Computed values

Formula, Space group, System, Theory, Remark, Result
β-Si3N4(0001) with surface group densities of 6.0 nm⁻² for NH2 and 6.0 nm⁻² for NH, -, "etch step (*N)2SnF2 + HF(g) → (*N)SnF3···*NH (HF adding across the Sn-N back bond; once the site has reacted with 1 HF; Sn in place of the reacting Si atom; the site also has a dative bond to *NH2), periodic slab with a lateral area of 1.50 nm²", r2SCAN+rVV10, -, "ΔE_ZPE, adsorbed reactant to TS -0.03 eV; ΔE_ZPE of the transition state vs. separated reactants 0.01 eV; zero-point vibrational energy (ZPVE) correction to the pre-reaction adsorption energy 0.04 eV; ZPE correction to the reaction energy (separated reactants → product) 0.13 eV"
decomposition of surface-bound CHCCCH to 2 surface-bound CHC fragments on the Rh(100) facet, -, -, r2SCAN+rVV10//rev-vdW-DF2, the same calculation in rev-vdW-DF2 missed its lab check, E_a from the adsorbed reactant 1.29 eV; apparent activation energy relative to the gas-phase reactant -4.28 eV
V_O–N complex near the Ge(001)/Al2O3 interface, -, "0.4 Å into amorphous Al2O3 from interface 1, the upper Ge(001) face against Al2O3", HSE06 hybrid DFT, one site in one model; this method missed its lab check, Fermi energy relative to the Ge VBM at which charge states 0 and -1 are equally stable 0.16 eV
amorphous In-Ga-Zn-O (In:Ga:Zn = 3:2:1), -, "In atom (with a share of the trapped electrons; neighbours O at 2.11, 2.18 and 2.21 Å; nearest metal In at 2.88 Å; 1.95 Å from the defect) at an O vacancy holding one H (charge -1; as H on metal; the missing O was bonded to 3 In; nearest metals In at 1.9 Å, In at 2.0 Å, In at 2.4 Å, In at 3.0 Å and Ga at 3.5 Å)", HSE06 ΔSCF on r2SCAN geometries, "not checked against measurements; a learned potential made the glass; metals trap two of the electrons, and in HSE06 such forms are almost never as stable as charge +1; without the cell's charged background, about 0.2 eV higher per unit of positive charge", In 3d binding energy relative to the average for indium in the defect-free film -0.18 eV
fourth transition state in the aqueous cleavage of the Si-N bond of Si(NH2)3-NH2 (a cluster model of silicon nitride) by H3PO4 with H3O⁺, -, "3 further explicit waters, etchant at 1 mol/L, its parts already together, associative path; at this point: 2 H transfers", ωB97M-V/SMD//B3LYP-D4, -, Wiberg bond index of the Si–N bond to the leaving group 0.47; IAO charge on the leaving N -0.76 e
HBr on the pristine TiO2-terminated (001) surface of tetragonal SrTiO3, -, "molecular adsorption, coverage 0.83 nm⁻²", HSE06-D3//r2SCAN+rVV10, "not checked against measurements; the real surface's reconstruction is left out; at best metastable, as a reacted form is lower in r2SCAN+rVV10", "energy of adsorption, negative when adsorption is favorable -0.46 eV"
the reaction HfCp(NH)Cl* → Hf(HCl)CpN* on Hf/N-terminated HfN(100), -, -, RPBE//rev-vdW-DF2, "probably too high; no saddle, and the path may rise further; a reactant or product has no intact minimum", peak energy of the proposed reaction pathway with respect to the adsorbed reactant 3.73 eV
Ti-on-Mo substitutional defect in suspended monolayer 2H-MoS2 subjected to 4% equibiaxial tension, -, -, dielectric-dependent range-separated hybrid r2SCAN, -, largest stable q (signed) 0.00 e; minimum stable defect charge q_min -1 e
Pt, Fm-3m, "free-standing 0.68 nm thick (111) film, 3 atomic layers, with 7.5 Cl atoms/nm² adsorbed in an ordered layer on the top face", DFT (PBEsol), -, z(Cl) − z(highest film atom) 1.93 Å; shortest Cl(ads)–Pt interatomic distance 2.39 Å
SiO2/Si(001), -, "O atom (bonded to 2 Si at 1.60 to 1.63 Å with an angle of 158°; 3.5 Å from the defect's centre; 1.0 Å into the Si from the interface) at a Si dangling bond (backed by three Si, a model of the Pb1 centre) with added O (charge 0; spin moment 1 μB; 0.6 Å into the Si from the interface) in a stack", PBEsol ΔSCF on HSE06 geometries, atoms' shifts narrowly missed their lab check; one small model of the interface; the mean of any spin-split line; the defect has rebonded away from its first site; includes this model's interface dipole, O 1s chemical shift from the average binding energy in the bulk-like region of the amorphous SiO2 in the absence of the defect -1.47 eV
elementary step Ru(dmpd)2* → Ru(CH3C(CH)CHC(CH2)CH3)(dmpd)* + H* on NH-precovered Ru(0001) (7.5 NH/nm²), -, "1.59 nm² cell, dmpd: 2,4-dimethylpentadienyl", r2SCAN+rVV10//rev-vdW-DF2, the same calculation in rev-vdW-DF2 missed its lab check on clean surfaces' barriers; the layer has a lower arrangement that the search missed; it binds differently on the clean surface, "TS energy shift, covered minus clean surface, gas-referenced 1.47 eV"
"amorphous HfO2 slab, bare before O was replaced by 2 Br at 2.5 per nm²", -, "recoil ejection of HfBr from the surface, HfBr with its bridging ligands kicked collectively along the outward normal, 3 Hf–O + 3 Hf–Br + 1 Br–Hf bonds to the surface, Hf depth 1.62 Å below the top atom, cell area 1.19 nm², 0 K", r2SCAN+rVV10 on r2SCAN geometries, not checked against measurements; a learned potential made the glass, "unrelaxed binding energy of HfBr (cost of removal as a neutral unit, all atoms fixed) 18.95 eV"